First-principles data

- Ca3Cu2 [P4/mbm], Ca-site Y (6-fold site), 1 in 18: DFT (PBEsol) density of states within about 0.4 eV of the Fermi level 0.693 states/eV per atom
- HfPtNiZn [I-4m2], Hf-site Zr, 1 in 8: r2SCAN meta-GGA lattice constant a 3.989 Å, lattice constant c 7.477 Å, mean distance from the doped site to its 12 nearest neighbours 2.773 Å, change in volume per atom 0.244 %
- BaSrIrO4 [Cmcm]: MS0 density of states within about 0.4 eV of the Fermi level 0.444 states/eV per atom
- WPt8 [I4/mmm]: DFT (PBEsol) density of states within about 0.4 eV of the Fermi level 0.831 states/eV per atom
- FeCoPtNi [I-4m2]: HISS (remark: doubtful: the cells may be in different spin or electronic states, so their differences needn't come from the stated change) density of states within about 0.2 eV of the Fermi level 0.288 states/eV per atom, spin polarisation near the Fermi level -38.03 %
- Pt2AgZn2 [P4/mbm], (101) surface, 10.5 Å film: rev-vdW-DF2 (remark: doubtful: it includes the strain energy of another functional's geometry) surface energy 1.70 J/m²
- (1 1 0)-oriented IrNi5Zn4 surface [P4/mmm], 7.4 Å film: DFT (PBEsol) work function 4.81 eV
- TiSnSe4 [C2/m], 2D slab, 1 layer: DFT-LDA (remark: doubtful: the cells may differ in a second way, such as a distortion that only some of them made, so their differences needn't come from the stated change) work function 6.01 eV
- TaSe2H [R3m]: PET-OMat-S (machine-learned potential) (remark: doubtful: it includes the strain energy of another functional's geometry) formation energy -0.74 eV per atom
- Heusler ZrAu2In [Fm-3m], neutral Au-on-Zr antisite, 32-atom cell, from the pure elements: r2SCAN+SOC (remark: doubtful: it includes the strain energy of another functional's geometry) formation energy 2.25 eV
- CuAgAl2S3Te [P1]: r2SCAN meta-GGA shear modulus (Hill average) 26.07 GPa, Young's modulus (Hill average) 69.37 GPa, energy of mixing from Cu2Al2S3Te and Ag2Al2S3Te in the C2 structure 11.99 meV/atom, Poisson's ratio (Hill average) 0.330, longitudinal speed of sound in a polycrystal 4.899 km/s, transverse speed of sound in a polycrystal 2.466 km/s
- MgSc2MnO6 [R-3]: DFT (PBEsol) elastic constant C33 212.5 GPa, elastic constant C44 74.22 GPa, largest spin moment on one atom 2.505 μB, Poisson's ratio (Hill average) 0.253, longitudinal speed of sound in a polycrystal 7.772 km/s, transverse speed of sound in a polycrystal 4.471 km/s
- LiCN [Pnma]: DFT (PBEsol) (remark: doubtful) hole mass (harmonic mean over directions) 6.204 m_e
- TaNbWSi6 [Fmm2]: r2SCAN meta-GGA density of states within about 0.4 eV of the Fermi level 0.239 states/eV per atom
- InAlCl6 [C2]: MACE-MPA-0+D3(BJ) (machine-learned potential) lowest optical phonon at the zone centre (negative if imaginary) 79.72 cm⁻¹
- SrZnAsF [P4/nmm]: HSE06 hybrid DFT lattice constant a 4.116 Å, lattice constant c 9.176 Å, density 5.274 g/cm³, mean distance to the nearest neighbour 2.531 Å, shortest distance between two atoms 2.491 Å